When the (110) surface of Hf4CuZn (space group P4/mmm) (8.9 Å film) is calculated with DFT-r2SCAN, the mean distance to the nearest neighbour is 2.761 Å, the distance between the film's outermost nuclei is 6.988 Å and the shortest distance between two atoms is 2.676 Å.
We ran r2SCAN+D3(BJ)-ATM on W substituting for Cu in stannite Cu2ZnGeS4 (space group I-42m) (1 in 8) (remark: doubtful: a missing or small moment may come from starting with too little spin, or none) and found that its calculated gap between filled and empty levels is 0.000 eV.
We ran DFT-PBEsol on copper replacing nickel (Cu_Ni) in Rh₇Ni (space group Fm3̄m) (1-in-4 replacement) and found that its density of states within about 0.4 eV of the Fermi level is 1.406 states/eV per atom, its spin polarisation near the Fermi level is -2.98 %, its net spin moment of the cell is 7.02 μB and its largest spin moment on one atom is 0.840 μB.
We ran DFT-r2SCAN on the (110) surface of Nb₈W (space group I4/mmm) (6.9 Å thick layer) and found that its surface energy is 2.26 J/m2.
We ran r2SCAN+SOC on the (101̄0) surface of AgF (space group P6₃/mmc) (13.2 Å thick layer) and found that its surface energy is 0.45 J/m2.
We ran DFT-r2SCAN on the (101) surface of AuAg₄ (space group I4/mmm) (8.5 Å thick layer) and found that its density of states within about 0.2 eV of the Fermi level is 0.291 states/eV per atom.
We ran r2SCAN+D3(BJ) on NbSn3S8 (space group P2/m) and found that its density of states within about 0.4 eV of the Fermi level is 0.197 states/eV per atom.
We ran r2SCAN+SOC on the (100) surface of LaYBC2 (space group I4mm) (7.5 Å film) (remark: doubtful: the cells may differ in a second way, such as a distortion that only some of them made, so their differences needn't come from the stated change) and found that its work function is 3.63 eV.
When lithium replacing nickel (Li_Ni) in MnPdNiAu (space group I4̄m2) (1-in-8 replacement) is calculated with DFT-PBEsol, the substitution energy is -0.98 eV.
When MoAl5 (space group C2/c) is calculated with DFT-HSE06, the density of states within about 0.4 eV of the Fermi level is 0.214 states/eV per atom.
We ran DFT-PBEsol on Na10AsPO8Te2 (space group P-4m2) and found that its formation energy is -1.65 eV/atom.
We ran MS0 on Ca2MgS3 (space group P-3m1) and found that its mean electron effective mass is 0.46 m_e.